DFT results

In$_4$Ga$_2$Sb$_5$As [P3m1, no. 156]
functional: DFT (PBEsol)
shear modulus (Hill average): 22.82 GPa
Young's modulus (Hill average): 58.87 GPa
elastic constant C11: 79.96 GPa
elastic constant C12: 31.43 GPa
elastic constant C13: 27.10 GPa
elastic constant C33: 88.61 GPa

TiMoNbIr [F$\bar{4}$3m, no. 216]
functional: SevenNet-0 (machine-learned potential)
shear modulus (Hill average): 29.70 GPa
Young's modulus (Hill average): 85.53 GPa
elastic constant C11: 250.4 GPa
elastic constant C12: 229.2 GPa
elastic constant C44: 57.36 GPa
Poisson's ratio (Hill average): 0.440

NaCd$_2$GaS$_4$ [I$\bar{4}$2m, no. 121]
functional: PET-MAD-S 1.6 (machine-learned potential)
shear modulus (Hill average): 14.66 GPa
Young's modulus (Hill average): 40.01 GPa
elastic constant C11: 74.39 GPa
elastic constant C12: 43.29 GPa
elastic constant C13: 45.08 GPa
elastic constant C33: 47.70 GPa

KRbH2F4 [I422]
functional: vdW-DF2
shear modulus (Hill average): 15.46 GPa
Young's modulus (Hill average): 40.30 GPa
elastic constant C11: 54.98 GPa
elastic constant C12: 30.68 GPa
elastic constant C13: 21.34 GPa

Nb$_3$Mo$_4$ [R$\bar{3}$m, no. 166]
functional: PET-OMAD-S (machine-learned potential)
shear modulus (Hill average): 73.58 GPa
Young's modulus (Hill average): 197.8 GPa
elastic constant C11: 304.8 GPa
elastic constant C12: 156.9 GPa
elastic constant C13: 174.9 GPa
elastic constant C33: 279.0 GPa

ordered Ga$_{0.75}$Al$_{0.25}$Sb$_{0.5}$As$_{0.5}$ [Fmm2, no. 42]
functional: PET-OMat-S (machine-learned potential)
shear modulus (Hill average): 33.45 GPa
Young's modulus (Hill average): 82.72 GPa
Poisson's ratio (Hill average): 0.236
Vickers hardness (empirical estimate): 5.051 GPa
longitudinal speed of sound in a polycrystal: 4.463 km/s
transverse speed of sound in a polycrystal: 2.622 km/s

Sc3Ru2Au [P4/mmm]
functional: SevenNet-0 (machine-learned potential)
shear modulus (Hill average): 32.95 GPa
Young's modulus (Hill average): 91.74 GPa
elastic constant C11: 199.3 GPa
elastic constant C12: 102.4 GPa
elastic constant C13: 121.1 GPa
elastic constant C33: 186.5 GPa

TiNi$_4$ [I4/m, no. 87]
functional: EAM (force field)
shear modulus (Hill average): 61.47 GPa
Young's modulus (Hill average): 162.7 GPa
elastic constant C11: 222.2 GPa
elastic constant C12: 107.2 GPa
elastic constant C13: 132.5 GPa
elastic constant C33: 190.2 GPa

Mg2Cd4TeSSe4 [C2/m]
functional: DFT (PBEsol)
shear modulus (Hill average): 33.45 GPa
Young's modulus (Hill average): 85.90 GPa
Poisson's ratio (Hill average): 0.284
longitudinal speed of sound in a polycrystal: 4.263 km/s
transverse speed of sound in a polycrystal: 2.341 km/s
elastic Debye temperature: 276.9 K

Ga3BP3Bi [Amm2]
functional: PET-OMat-S (machine-learned potential)
shear modulus (Hill average): 45.08 GPa
Young's modulus (Hill average): 111.1 GPa
Poisson's ratio (Hill average): 0.232
longitudinal speed of sound in a polycrystal: 5.006 km/s
transverse speed of sound in a polycrystal: 2.957 km/s
elastic Debye temperature: 353.5 K

Zr$_3$PbO$_8$ [C222, no. 21]
functional: DFT (PBEsol)
shear modulus (Hill average): 29.93 GPa
Young's modulus (Hill average): 84.61 GPa
highest zone-centre vibration of the computed cell: 744.9 cm⁻¹
energy of mixing from PbO2 and ZrO2 in the I41/amd structure: 18.16 meV/atom
Poisson's ratio (Hill average): 0.414
longitudinal speed of sound in a polycrystal: 5.954 km/s

Ag$_8$SeF$_6$ [R$\bar{3}$, no. 148]
functional: SevenNet-0 (machine-learned potential)
shear modulus (Hill average): 12.11 GPa
Young's modulus (Hill average): 33.75 GPa
elastic constant C11: 58.70 GPa
elastic constant C12: 38.10 GPa
elastic constant C13: 56.97 GPa
elastic constant C33: 107.1 GPa